Simulation summary

When the (001) surface of Na7EuBe8SiO4(AsO4)7 (space group C2) is calculated with r²SCAN (remark: perhaps lowered by a distortion), the surface energy is 1.1 J/m².